Computed values

Within r2SCANh, Ag4Ga3Sb(SO4)8 in C2/m is found to have a calculated density of 4.11 g/cm³ and a signed distance to the hull of all other phases (positive above) of 23 meV/atom.

MgZrN2 in I4_1/amd (element: Mg) was studied in r2SCAN, initial state alone, where its average Mg 2p3/2 binding energy in the initial-state approximation equals 47.45 eV and its largest initial-state Mg 2p3/2 core-level shift between any two sites equals 0.00 eV.